a 2-atom W cluster on α-cristobalite SiO2(101) with 4.9 Si-CH3 per nm², lowest form found, unreacted with the surface
functional: r²SCAN+rVV10
remark: this method missed its lab check; rests on an intact structure that is metastable against reacting with the surface
E$_b$/n relative to isolated adatoms (positive = attractive): 1.91 eV
adatom detachment energy (one atom, final state an isolated adatom): 3.83 eV

a 6-atom Pd cluster on bare TiN(111), ending in Ti, lowest form found, unreacted with the surface
functional: RPBE
remark: the same calculation in r2SCAN+rVV10 missed its lab check; a larger cell may hold a lower, longer shape; the program warned about an electronic state; the slab's magnetism may be an artefact
E$_b$/n relative to isolated adatoms (positive = attractive): 0.14 eV
adatom detachment energy (one atom, final state an isolated adatom): 0.32 eV

Al6/MoS$_2$ monolayer, freestanding, with 1 in 16 top S atoms vacant, lowest total energy among the structures sampled, no cluster-surface reaction
functional: rev-vdW-DF2
remark: the same calculation in r2SCAN+rVV10 missed its lab check; each separated part has a vacancy of its own
E$_b$/n relative to isolated adatoms (positive = attractive): 0.04 eV
adatom detachment energy (one atom, final state an isolated adatom): -0.13 eV
E$_{frag}$ (4 + 2 atoms, fragments adsorbed): -1.10 eV
E$_{frag}$ (3 + 3 atoms, fragments adsorbed): -0.98 eV

a 2-atom Mo cluster on Si0.5Ge0.5(100)-(2×1), with one H on each dimer atom, lowest form found, including any reaction with the surface
functional: r²SCAN+rVV10
remark: this method missed its lab check; an atom lies within the surface; includes the cost of raising sunken adatoms to the surface; it reacts with the surface, and a lower structure may well be missing
E$_b$/n relative to isolated adatoms (positive = attractive): 1.11 eV

Ru_4 supported on CH$_3$-passivated Si(111), every top-layer Si atom capped by a single CH$_3$, lowest total energy among the structures sampled, no cluster-surface reaction
functional: rev-vdW-DF2
remark: the same calculation in r2SCAN+rVV10 missed its lab check; may include a change of the surface itself; an atom lies within the surface; includes the cost of raising sunken adatoms to the surface
E$_b$/n relative to isolated adatoms (positive = attractive): -1.67 eV

4-atom Cu cluster on single-layer hexagonal BN, lowest total energy among the structures sampled, no cluster-surface reaction
functional: HSE06+D3(BJ)//r²SCAN+rVV10
remark: the same calculation in r2SCAN+rVV10 missed its lab check
E$_b$/n relative to isolated adatoms (positive = attractive): 1.37 eV
per-atom atomization energy of the supported cluster, to free atoms and the bare surface: 1.61 eV
E$_{frag}$ (2 + 2 atoms, fragments adsorbed): 1.07 eV

6-atom Au cluster on the Ag(111) surface, lowest total energy among the structures sampled, no cluster-surface reaction
functional: RPBE
remark: the same calculation in r2SCAN+rVV10 missed its lab check; a larger cell may hold a lower, longer shape
E$_b$/n relative to isolated adatoms (positive = attractive): 0.11 eV
adatom detachment energy (one atom, final state an isolated adatom): 0.23 eV
ΔE per atom relative to bulk metal: 0.22 eV
per-atom atomization energy of the supported cluster, to free atoms and the bare surface: 2.24 eV
E$_{frag}$ (4 + 2 atoms, fragments adsorbed): 0.43 eV
E$_{frag}$ (3 + 3 atoms, fragments adsorbed): 0.24 eV

3-atom Cu cluster on the bare (001) surface of tetragonal, β-Mo$_2$N-type W$_2$N, lowest total energy among the structures sampled, no cluster-surface reaction
functional: DFT (PBEsol)
remark: the same calculation in r2SCAN+rVV10 missed its lab check; the surface is metastable, as it has a lower form
E$_b$/n relative to isolated adatoms (positive = attractive): -0.07 eV
adatom detachment energy (one atom, final state an isolated adatom): 0.46 eV
ΔE per atom relative to bulk metal: 0.23 eV
per-atom atomization energy of the supported cluster, to free atoms and the bare surface: 3.85 eV

platinum cluster (n = 3) on a monolayer WSe$_2$ support, lowest total energy among the structures sampled, no cluster-surface reaction
functional: rev-vdW-DF2
remark: the same calculation in r2SCAN+rVV10 missed its lab check; the program warned about an electronic state
E$_b$/n relative to isolated adatoms (positive = attractive): 0.77 eV
adatom detachment energy (one atom, final state an isolated adatom): 1.84 eV
ΔE per atom relative to bulk metal: 2.46 eV
per-atom atomization energy of the supported cluster, to free atoms and the bare surface: 3.44 eV

4-atom rhodium cluster on oxygen-covered Ru(0001) (1/4 monolayer, hcp hollows, 2×2), lowest total energy among the structures sampled, no cluster-surface reaction
functional: r²SCAN+rVV10
remark: this method missed its lab check; a larger cell may hold a lower, longer shape; rests on an intact structure that is metastable against reacting with the surface; the program warned about an electronic state; the slab's magnetism may be an artefact
E$_b$/n relative to isolated adatoms (positive = attractive): 0.56 eV
adatom detachment energy (one atom, final state an isolated adatom): 0.62 eV

6-atom Al cluster on the W(110) surface, lowest total energy among the structures sampled, no cluster-surface reaction
functional: DFT (PBEsol)
remark: the same calculation in r2SCAN+rVV10 missed its lab check
E$_b$/n relative to isolated adatoms (positive = attractive): 0.37 eV
adatom detachment energy (one atom, final state an isolated adatom): 0.47 eV
ΔE per atom relative to bulk metal: -0.80 eV
per-atom atomization energy of the supported cluster, to free atoms and the bare surface: 4.61 eV
E$_{frag}$ (4 + 2 atoms, fragments adsorbed): 0.49 eV
E$_{frag}$ (3 + 3 atoms, fragments adsorbed): 0.64 eV

2-atom tungsten cluster supported on monolayer PtSe$_2$ in the 1T phase, lowest total energy among the structures sampled, no cluster-surface reaction
functional: r²SCAN+rVV10
remark: this method missed its lab check; includes a reaction with the surface; rests on an intact structure that is metastable against reacting with the surface; the flat form isn't level
E$_b$/n relative to isolated adatoms (positive = attractive): -3.15 eV
adatom detachment energy (one atom, final state an isolated adatom): -6.30 eV